DFT results

Zr3Ti3GeSi2 (space group P-62m) was studied in r2SCAN meta-GGA, where its germanium 4p occupation number per atom equals 3.2, its germanium 4p band centre (filled states only, Fermi level at zero) equals -2.89 eV, its silicon 3p occupation number per atom equals 3.1 and its silicon 3p band centre (filled states only, Fermi level at zero) equals -2.59 eV. Within HSE06 hybrid DFT, Ba2 H2 Po1 (space group I4/mmm, No. 139) is found to have a theoretical VBM–CBM gap of 2.09 eV.